Task: estimate the RPBE//r2SCAN+rVV10 result for the reaction O-H* + AlCl3 → O-AlCl2* + HCl (first ligand exchange) on hydroxylated monoclinic HfO2(-111), with 2.3 terminal OH and 2.3 bridging OH per nm² (1.31 nm² cell) (remark: not checked against measurements).
Answer: E_rxn at the preferred site among those considered (non-interacting reactants to non-interacting products) -1.29 eV

Task: estimate the r2SCAN+rVV10//rev-vdW-DF2 result for the reaction CH3C* → CH2C* + H* on Ni/Si-terminated NiSi(111) (remark: the same calculation in rev-vdW-DF2 missed its lab check).
Answer: energy barrier for the surface reaction from the adsorbed initial state 0.83 eV